First-principles data

Crystal  Symmetry  Functional  ΔE_f [eV per atom]
AgZnGaSe3  Cm  r2SCAN+rVV10  -0.60